Simulation summary

crystal	symmetry	case	theory	remark	net magnetization [μ_B/atom]
Nb3WFe2	No. 123	spins alternating (110) planes	vdW-DF-cx	-	0.00
Rb2MnFeC6N6	No. 225	on the lattice of Cs2MnFeC6N6	vdW-DF-cx	doubtful: a control may not isolate what it is meant to, or may not be quite as described	0.06
Ba2MnO3	No. 164	at 8 GPa	r2SCAN	-	0.83
Cs2NiRhS4	P2/c	-3% uniaxial strain along [010], other dimensions held	HSE06	-	0.12
MnAu4CuGa2	No. 123	on the lattice of MnRh4CuGa2	PBEsol	-	0.43
MoCl4	No. 65	-	HSE06	-	0.00
FeCu12In3	No. 123	-	r2SCAN	-	0.17
MgRhCo2C	P4/mmm	-	rSCAN	-	0.41
RuAgCo	No. 156	-	PBEsol	doubtful	0.49
MnSO4	Cmcm	-3.6% biaxial strain in the (001) plane, other dimensions held	r2SCAN	-	0.83
NiCo2HfO6	No. 146	+2.4% biaxial strain in the (0001) plane, other dimensions held	HISS	-	0.20
NiCu	Pm-3m	-	SCAN+rVV10	-	0.12